Computed values

According to r2SCAN+rVV10, PbCl2·2H2O in P1 has an E_form of -1.2 eV/atom.

According to r2SCAN+rVV10, GeAs2Te4 in R3m has a net magnetic moment μ of 0.0 μ_B/atom.

According to r2SCAN+rVV10, V2SI2 in I4/mmm has a mass per unit volume of 4.76 g/cc, an E_compound − E_competing phases of 307 meV/atom and an atomisation energy per atom of 3.91 eV/atom.

At the r2SCAN+rVV10 level, Ba(OH)F·H2O in Cm shows a mass per unit volume of 4.29 g/cc and an atomisation energy per atom of 4.27 eV/atom.

According to DFT-r2SCAN, Cs2HfO3 in Cmcm has a net magnetic moment μ of 0.0 μ_B/atom.

At the r2SCAN+U level, Cs2U3Ti2O13 in R-3m (remark: the magnetic order is undecided) shows a largest local moment of 0.89 μB, a saturation magnetization of 0.06 T and an E(lowest non-FM order) − E(FM) of 0.0 meV per magnetic atom.

According to DFT-HSE06, Ba3Tm2O6 in Cmcm has an E_form of -3.1 eV/atom.

According to r2SCAN+U fit to orders, Monte Carlo, tavorite V(PO4)F has a Curie temperature TC by total-energy mapping of 8 K.

According to r2SCAN+rVV10, Rb2MgHfO4 in P2/m has a theoretical VBM–CBM gap of 3.7 eV.

At the r2SCAN+U level, CuNi2O3 in C2 shows a theoretical VBM–CBM gap of 0.9 eV.

According to r2SCAN+U, K4Ti2Ta2O11 in Cm has a theoretical minimum vertical gap between the valence and conduction bands of 3.28 eV.

According to PBE0, ThZr2F12 in C2/m has an E_form of -4.1 eV/atom.

According to r2SCAN+rVV10, GdBiTe3 in R3m has a theoretical minimum vertical gap between the valence and conduction bands of 1.24 eV.

At the HSEsol level, TlAuSe2 in Pmmm shows an E_form of -0.2 eV/atom.

At the r2SCAN+rVV10 level, GeTe2 in I-42d shows a net magnetic moment μ of 0.0 μ_B/atom.

At the r2SCAN+rVV10 level, Eu2CdBi2 in Cmc21 (remark: the magnetic order is undecided) shows a largest local moment of 6.92 μB, a saturation magnetization of 1.01 T, a spin polarization ratio at the Fermi energy (absolute value) of 99 % and an E(lowest non-FM order) − E(FM) of 3 meV per magnetic atom.